{"compound": "Zr₃Al₃C₅", "space_group": "P6₃/mmc, No. 194", "method": "PBEsol", "density of states within about 0.4 eV of the Fermi energy [states/eV per atom]": 0.094}
{"compound": "CuS2", "space_group": "Pa-3", "system": "-3% uniaxial strain along [111], other dimensions held", "method": "LDA", "density of states within about 0.4 eV of the Fermi energy [states/eV per atom]": 0.490}
{"compound": "Th₂MnN₃", "space_group": "C2/m, No. 12", "method": "r2SCAN", "density of states within about 0.4 eV of the Fermi energy [states/eV per atom]": 0.357, "largest on-site spin moment [μ_B]": 2.417}
{"compound": "Ag₅In₃Sb₄", "space_group": "Pmm2, No. 25", "system": "under biaxial strain of -0.8% in the (001) plane", "method": "revPBE", "density of states within about 0.4 eV of the Fermi energy [states/eV per atom]": 0.369}
{"compound": "VSe2", "space_group": "P-3m1", "system": "+2.25% biaxial strain in the (0001) plane", "method": "WC", "density of states within about 0.4 eV of the Fermi energy [states/eV per atom]": 0.677, "largest on-site spin moment [μ_B]": 0.577}
{"compound": "LuLaRu₆Si₄", "space_group": "P6/mmm, No. 191", "system": "at p = 3 GPa", "method": "r2SCAN", "density of states within about 0.4 eV of the Fermi energy [states/eV per atom]": 0.760}
{"compound": "TaSiC₂", "space_group": "P3m1, No. 156", "method": "r2SCAN", "density of states within about 0.4 eV of the Fermi energy [states/eV per atom]": 0.214}
{"compound": "RuCoNi₂Si₈", "space_group": "Cmmm, No. 65", "system": "under biaxial strain of +2.25% in the (001) plane", "method": "LDA (VWN)", "density of states within about 0.4 eV of the Fermi energy [states/eV per atom]": 0.283}
{"compound": "LaZn₃Si₂", "space_group": "P6/mmm, No. 191", "system": "initial space group P63/mcm", "method": "PBE", "density of states within about 0.4 eV of the Fermi energy [states/eV per atom]": 0.464}
{"compound": "HfZr₃Se₈", "space_group": "R-3m, No. 166", "system": "applied [0001]–[1-100] shear of +1.8%", "method": "PBEsol", "density of states within about 0.4 eV of the Fermi energy [states/eV per atom]": 0.370, "ΔE vs. the undeformed cell [meV per atom]": 0.406, "shear stress component [GPa]": 0.358}
{"compound": "Si₇Ge₃Sn₄", "space_group": "R3m, No. 160", "system": "at p = 1.5 GPa", "method": "PBEsol", "remark": "doubtful", "density of states within about 0.4 eV of the Fermi energy [states/eV per atom]": 0.136}
{"compound": "Fe₂Ni₃Zn", "space_group": "P4/mmm, No. 123", "method": "PBE", "density of states within about 0.4 eV of the Fermi energy [states/eV per atom]": 0.680, "degree of spin polarisation around EF [%]": -31.31, "largest on-site spin moment [μ_B]": 2.644}
{"compound": "ScMn₂AlAs", "space_group": "I4mm, No. 107", "system": "non-spin-polarized", "method": "r2SCAN", "density of states within about 0.4 eV of the Fermi energy [states/eV per atom]": 1.294}
{"compound": "Ti₆AlSiC₄", "space_group": "P-6m2, No. 187", "system": "under biaxial strain of +3% in the (0001) plane", "method": "LDA", "remark": "doubtful: the average over energy may be far from the value at the Fermi level itself, and can even change the other way", "density of states within about 0.4 eV of the Fermi energy [states/eV per atom]": 0.327}
{"compound": "TiPt6Si6", "space_group": "P6/mmm", "system": "at 10 GPa", "method": "PBEsol", "remark": "doubtful", "density of states within about 0.4 eV of the Fermi energy [states/eV per atom]": 0.522}
{"compound": "TiNb7N8", "space_group": "P2/m", "method": "PBE", "density of states within about 0.4 eV of the Fermi energy [states/eV per atom]": 0.428}
{"compound": "Ti2CdSi", "space_group": "Pmmm", "method": "r2SCAN", "density of states within about 0.4 eV of the Fermi energy [states/eV per atom]": 0.783}
{"compound": "Hf₂WSiO₈", "space_group": "R3m, No. 160", "method": "PBEsol", "remark": "doubtful: a missing or small moment may come from starting with too little spin, or none", "density of states within about 0.4 eV of the Fermi energy [states/eV per atom]": 0.370}
{"compound": "Li₁₃Sn₅", "space_group": "P-3m1, No. 164", "system": "at p = 3 GPa", "method": "AM05", "density of states within about 0.4 eV of the Fermi energy [states/eV per atom]": 0.178}
{"compound": "In6N5As", "space_group": "Cm", "method": "r2SCAN", "density of states within about 0.4 eV of the Fermi energy [states/eV per atom]": 0.058}
{"compound": "La₂NiAl₈", "space_group": "P4/mmm, No. 123", "system": "applied [001]–[110] shear of +3.38%", "method": "revPBE", "density of states within about 0.4 eV of the Fermi energy [states/eV per atom]": 0.394}
{"compound": "Ta₂MoCo₉", "space_group": "R-3m, No. 166", "system": "uniaxially strained by +1.6% along [0001]", "method": "PBEsol", "density of states within about 0.4 eV of the Fermi energy [states/eV per atom]": 1.006, "ΔE vs. the undeformed cell [meV per atom]": 3.942, "uniaxial stress σ (positive in tension) [GPa]": 7.024}
{"compound": "PtNi₃Si₄", "space_group": "Cmc2₁, No. 36", "method": "PBEsol", "density of states within about 0.4 eV of the Fermi energy [states/eV per atom]": 0.297}
{"compound": "CuGa₂O₄", "space_group": "Fd-3m, No. 227", "system": "keeping the CuRh₂O₄ lattice", "method": "LDA+U", "density of states within about 0.4 eV of the Fermi energy [states/eV per atom]": 0.424, "degree of spin polarisation around EF [%]": -86.62, "largest on-site spin moment [μ_B]": 0.543}
{"compound": "TaW2N3", "space_group": "P-62c", "system": "+2.4% biaxial strain in the (0001) plane, other dimensions held", "method": "PBEsol", "density of states within about 0.4 eV of the Fermi energy [states/eV per atom]": 0.474, "ΔE vs. the undeformed cell [meV per atom]": 30.93, "mean in-plane stress σ∥ (positive = tensile) [GPa]": 19.34}
{"compound": "NbW", "space_group": "R-3m, No. 166", "method": "PBEsol", "density of states within about 0.4 eV of the Fermi energy [states/eV per atom]": 0.691}
{"compound": "VTa₂MoSi₈", "space_group": "P4/mmm, No. 123", "method": "r2SCAN", "density of states within about 0.4 eV of the Fermi energy [states/eV per atom]": 0.265}
{"compound": "GaVC2", "space_group": "P3m1", "system": "+2% biaxial strain in the (0001) plane, other dimensions held", "method": "PBE", "remark": "doubtful: the average over energy may be far from the value at the Fermi level itself, and can even change the other way", "density of states within about 0.4 eV of the Fermi energy [states/eV per atom]": 0.362}
{"compound": "MoTi₄V₂N₇", "space_group": "R3m, No. 160", "system": "keeping the ZrTi₄V₂N₇ lattice", "method": "PBE", "density of states within about 0.4 eV of the Fermi energy [states/eV per atom]": 0.573}
{"compound": "Ag₂Cu₇Sn₂In", "space_group": "P3m1, No. 156", "method": "WC", "density of states within about 0.4 eV of the Fermi energy [states/eV per atom]": 0.232}
{"compound": "WTiMo₂Te₈", "space_group": "Pm, No. 6", "system": "under biaxial strain of +1.5% in the (010) plane", "method": "PBE+D3(BJ)", "density of states within about 0.4 eV of the Fermi energy [states/eV per atom]": 0.451, "ΔE vs. the undeformed cell [meV per atom]": 3.391, "mean in-plane stress σ∥ (positive = tensile) [GPa]": 1.435}
{"compound": "SrPbRu2O6", "space_group": "Imm2", "method": "PBE", "density of states within about 0.4 eV of the Fermi energy [states/eV per atom]": 0.512, "degree of spin polarisation around EF [%]": -32.22, "largest on-site spin moment [μ_B]": 1.016}